DFT results

We ran HSE06 on r²SCAN geometries on an H atom (of a hydroxyl; nearest O at 0.972 and 1.85 Å; its O has Zn at 1.87 Å (which has 4 O), Zn at 1.93 Å (4 O)) at interstitial H (charge +1; as a hydroxyl; nearest metals Zn at 2.4 Å, Zn at 2.5 Å, Ga at 2.6 Å, Zn at 2.7 Å and Ga at 3.4 Å) in amorphous Ga-Zn oxide (Ga:Zn = 1:2) (remark: such values missed their lab check, which had only other elements; a learned potential made the glass; includes a lasting rearrangement of the glass) and found that its ²H NMR quadrupolar coupling parameter C_Q is 0.268 MHz and its asymmetry parameter of the nuclear quadrupole interaction is 0.06. When an H atom (neighbours Ga at 1.59 Å (which has 4 O), Ga at 1.96 Å (3 O); nearest O at 2.49 and 2.53 Å) at an O vacancy holding one H (charge -1; as H on metal; the missing O was bonded to 2 In and 2 Ga; nearest metals Ga at 1.6 Å, In at 2.1 Å, Ga at 2.2 Å, In at 2.8 Å and Zn at 3.4 Å) in amorphous In-Ga-Zn oxide (In:Ga:Zn = 3:2:1) is calculated with HSE06 on r²SCAN geometries (remark: such values missed their lab check, which had only other elements; a learned potential made the glass; it may ionize in a larger cell; metals trap two of the electrons, and in HSE06 such forms are almost never as stable as charge +1), the ²H NMR quadrupolar coupling parameter C_Q is 0.079 MHz and the asymmetry parameter of the nuclear quadrupole interaction is 0.18. When an H atom (of a hydroxyl; nearest O at 0.974 and 1.91 Å; its O has Ga at 1.88 Å (which has 4 O), In at 2.10 Å (6 O)) at interstitial H (charge -1; as a hydroxyl; nearest metals Ga at 2.5 Å, Ga at 2.6 Å, In at 2.8 Å, Ga at 2.8 Å and Ga at 3.6 Å) in amorphous In-Ga-Zn oxide (In:Ga:Zn = 1:4:1) is calculated with HSE06 on r²SCAN geometries (remark: such values missed their lab check, which had only other elements; a learned potential made the glass; metals trap two of the electrons, and in HSE06 such forms are almost never as stable as charge +1), the ²H NMR quadrupolar coupling parameter C_Q is 0.262 MHz and the asymmetry parameter of the nuclear quadrupole interaction is 0.09. We ran HSE06 on r²SCAN geometries on an H atom (of a hydroxyl; nearest O at 0.986 and 2.04 Å; its O has In at 2.14 Å (which has 5 O), In at 2.37 Å (6 O), In at 2.43 Å (5 O)) at interstitial H (charge +1; as a hydroxyl; nearest metals In at 2.5 Å, In at 2.6 Å, In at 2.8 Å, In at 2.9 Å and Ga at 3.1 Å) in amorphous In-Ga-Zn oxide (In:Ga:Zn = 2:3:1) (remark: such values missed their lab check, which had only other elements; a learned potential made the glass) and found that its ²H NMR quadrupolar coupling parameter C_Q is 0.236 MHz and its asymmetry parameter of the nuclear quadrupole interaction is 0.04. When an H atom (neighbours Ga at 1.80 Å (which has 4 O), In at 1.84 Å (4 O); nearest O at 2.30 and 2.43 Å) at an O vacancy holding one H (charge +1; as H on metal; the missing O was bonded to 1 In and 2 Ga; nearest metals Ga at 1.6 Å, In at 2.1 Å, Ga at 2.1 Å, In at 3.5 Å and Ga at 3.7 Å) in amorphous In-Ga mixed oxide with a molar In-to-Ga ratio of 1:1 is calculated with HSE06 on r²SCAN geometries (remark: such values missed their lab check, which had only other elements; a learned potential made the glass), the ²H NMR quadrupolar coupling parameter C_Q is 0.045 MHz and the asymmetry parameter of the nuclear quadrupole interaction is 0.64. We ran DFT-r2SCAN on an H atom (neighbours Ga at 1.59 Å (which has 3 O), Zn at 2.17 Å (3 O); nearest O at 2.80 and 2.81 Å) at an O vacancy holding one H (charge +1; as H on metal; the missing O was bonded to 1 Ga and 3 Zn; nearest metals Ga at 1.9 Å, Zn at 2.1 Å, Zn at 2.7 Å, Ga at 2.8 Å and Zn at 3.1 Å) in amorphous Ga-Zn mixed oxide with a molar Ga-to-Zn ratio of 1:1 (remark: such values missed their lab check, which had only other elements; a learned potential made the glass) and found that its ²H NMR quadrupolar coupling parameter C_Q is 0.067 MHz and its asymmetry parameter of the nuclear quadrupole interaction is 0.13. When an H atom (neighbours Zn at 1.73 Å (which has 4 O), In at 1.77 Å (4 O); nearest O at 2.38 and 2.48 Å) at an O vacancy with one H 2.7 Å away (charge -1; as H on metal; the missing O was bonded to 1 In and 2 Zn; the metals nearest to the vacant site are Zn at 1.2 Å, Zn at 1.8 Å, In at 2.3 Å, Ga at 2.9 Å and Ga at 2.9 Å) in amorphous InGaZnO4 is calculated with DFT-r2SCAN (remark: such values missed their lab check, which had only other elements; a learned potential made the glass; metals trap two of the electrons, and in HSE06 such forms are almost never as stable as charge +1), the ²H NMR quadrupolar coupling parameter C_Q is 0.086 MHz and the asymmetry parameter of the nuclear quadrupole interaction is 0.05. When an H atom (neighbours Ga at 1.52 Å (which has 3 O); nearest O at 2.44 and 2.44 Å) at interstitial H (charge -1; as H on metal; nearest metals Ga at 1.5 Å, Ga at 2.6 Å, Ga at 2.7 Å, In at 2.8 Å and Ga at 3.1 Å) in amorphous In-Ga oxide (In:Ga = 1:5) is calculated with LAK on r²SCAN geometries (remark: such values missed their lab check, which had only other elements; a learned potential made the glass; usually not the lowest form at this charge; includes a lasting rearrangement of the glass), the ²H NMR quadrupolar coupling parameter C_Q is 0.093 MHz and the asymmetry parameter of the nuclear quadrupole interaction is 0.09.